Simulation summary

compound	theory	remark	most stable charge with Fermi level in mid gap [e]	highest stable charge [e]	lowest stable charge [e]
free-standing ML 2H-WS₂ containing a same-plane V_SV_S divacancy	DFT-HSE06	-	0.00	0.00	-1
interstitial nickel within the layer of free-standing single-layer 2H-MoS₂	dielectric-dependent range-separated hybrid r²SCAN	a further charge may be stable	0.00	1	0.00